Simulation summary

Formula; Symmetry; System; Method; Remark; Result; experiment
MoTaN₂; P3̄m1; -; PET-MAD-S 1.6 (machine-learned potential); -; "shear modulus (VRH average) 183.6 GPa; Young's modulus (Voigt–Reuss–Hill average) 454.7 GPa; C11 459.1 GPa; C12 171.2 GPa; C13 198.6 GPa; C33 568.5 GPa"; -
NiFeSi₂; P2₁; (1 0 0) slab, 8.9 Å film; PET-OMat-S (machine-learned potential); -; surface energy γ 1.58 J m⁻²; -
Sc2PbSnO6; R3; Ti substituting for Sc (site 1 of 2), 1 in 6; DFT-r2SCAN; -; "calculated width of the largest electronic gap close to E_F 0.931 eV; calculated HOMO-LUMO gap 0.595 eV"; -
Sn₄Cu; Ccce; -; PBE+D3(BJ); -; lowest optical phonon frequency at Γ (imaginary shown as negative) -62.33 1/cm; -
Zn₂Mg₂STe₃; Cm; (0 1 0) slab, 6.4 Å film; DFT-PBEsol; -; valence band maximum below the vacuum level 5.51 eV; -
Sc₃SN₂; Immm; -; MACE-MPA-0 (machine-learned potential); -; bulk modulus 145 GPa; -
Al₂Pd; Fm3̄m; (3 1 1) slab, 8.9 Å film; DFT-PBEsol; -; N(E) within ~0.2 eV of E_F 0.485 states/eV per atom; -
D019 SnTi₃; -; (0001) slab, 7.1 Å film; PET-OMat-S (machine-learned potential); -; surface energy γ 1.43 J m⁻²; -
lead selenide; Cmcm; nanosheet, 4 layers; DFT (LDA); -; calculated lowest direct band-gap energy E_dir 0.806 eV; bulk PbSe (rocksalt, Fm-3m): smallest direct gap 0.29 eV (300 K, direct)
zircon-type yttrium arsenate; -; -; HSE06@PBE; -; calculated band gap E_g 5.61 eV; -
In₃ScN₄; Pm3̄m; -; DFT (LDA); -; "shear modulus (VRH average) 110.8 GPa; Young's modulus (Voigt–Reuss–Hill average) 278.1 GPa; ScN–InN mixing energy (Fm3̄m endmembers as reference) 66.25 meV atom⁻¹; Poisson's ratio ν_H in the Hill approximation 0.256; polycrystalline longitudinal sound velocity 6.658 km s⁻¹; transverse elastic wave velocity in the polycrystal 3.815 km s⁻¹"; -
ZrHfBa₂O₆; P4/mmm; nitrogen substitutional on oxygen (next to 2 Hf), 1 in 18; DFT-PBEsol; doubtful; M_tot per cell 1 Bohr magnetons; -
Bi₃SbS₃Te₃; -; neutral missing sulfur atom (next to 4 Bi and 2 Sb) in a sheet, 20-atom cell, from the pure elements; PET-OMat-S (machine-learned potential); -; formation energy E_f 1.75 eV; -
orthorhombic barium hydride; -; (1 0 0) slab, 9.9 Å film; DFT-r2SCAN; -; surface energy γ 0.43 J m⁻²; -
zinc blende magnesium oxide; -; (1 1 0) slab, 8.2 Å film; AM05; -; valence band maximum below the vacuum level 5.13 eV; MgO (Fm-3m): ionisation energy 6.7 eV (MIES)
In₂Cu; C2/m; -; DFT (LDA); -; "N(E) within ~0.2 eV of E_F 0.355 states/eV per atom; mean carrier speed at the Fermi energy 10.80 10⁵ m/s"; -
SnCSi₁₀; Cm; -; AM05; doubtful: it includes the strain energy of another functional's geometry; E_f 0.20 eV atom⁻¹; -
SnCoRu₂; Fm3̄m; (1 1 0) slab, 6.5 Å film; DFT-PBE; -; "N(E) within ~0.2 eV of E_F 1.578 states/eV per atom; spin polarization around the Fermi energy -35.96 %; max. atomic spin moment m_s 1.781 Bohr magnetons"; -
ZnMgO₂; Cm; (0 1 0) slab, 4.9 Å film; DFT-PBE; -; electron affinity (EA) 3.42 eV; -
CoFeCrSi; F4̄3m; -; revPBE; doubtful; calculated band gap E_g 0.00 eV; -
Cd2Mg3ZnO6; Cm; -; RPBE; doubtful; harmonic mean of the directional hole effective masses 2.432 m_e; -
Ni₂KSe₂; I4/mmm; (1 0 0) slab, 3.9 Å film; DFT-PBEsol; -; "average nearest-neighbor distance 2.442 Å; film thickness measured between the outermost atomic centers 3.038 Å; min. internuclear distance 2.226 Å"; -
lutetium nickel borocarbide; I4/mmm; (1 0 0) slab, 5.1 Å film; DFT-r2SCAN; -; N(E) within ~0.2 eV of E_F 0.496 states/eV per atom; -
alumina; -; (0001)-oriented film, about 9 Å thick; PBE0@PBE; -; electron affinity (EA) 1.09 eV; -
GeSi5N8; R-3m; neutral Si vacancy (4-fold site), 28-atom cell; DFT-PBE; -; M_tot per cell 0.000 Bohr magnetons; -
CrSi2; I4/mmm; V substituting for Cr, 1 in 9; DFT-PBEsol; -; energy of substitution -0.08 eV; -
ZrTa7C8; I4/mmm; neutral Ta vacancy (site 3 of 3), 32-atom cell, from the pure elements; DFT-PBEsol; -; formation energy E_f 5.19 eV; -
dimanganese antimonide; P4/nmm; (1 0 0) slab, 3.9 Å film; DFT-PBEsol; not the ground state; "N(E) within ~0.2 eV of E_F 0.955 states/eV per atom; spin polarization around the Fermi energy -24.69 %; max. atomic spin moment m_s 3.313 Bohr magnetons"; -
Ti2InN; P63/mmc; Pb substituting for In, 1 in 8; WC; doubtful: it includes the strain energy of another functional's geometry; energy of substitution 0.68 eV; -
strontium monosilicide; -; (100)-oriented film, about 9 Å thick, with Sc for the outermost Sr; DFT (LDA); -; work function Φ 4.10 eV; -
ZrTi2N3; P-3m1; (10-10) surface, 10.6 Å film; DFT-PBEsol; -; "average nearest-neighbor distance 2.041 Å; film thickness measured between the outermost atomic centers 9.395 Å; min. internuclear distance 1.931 Å"; -
GeSi₉; Cm; neutral missing silicon atom (site 9 of 9), 30-atom cell, Si-rich; PET-OMAD-S (machine-learned potential); -; formation energy E_f 2.93 eV; -